r2SCAN, at 0 K, by one route predicts that rhombohedral perovskite AlBiO3 has a Ps of 93.0 μC/cm2. Meep, on r2SCAN with the gap of HSE06 gives B2C2Ca in #140 an extinction ratio of the wire-grid polarizer at 193 nm of 19.6 dB and a transmittance of the wire-grid polarizer at 193 nm of 38 %.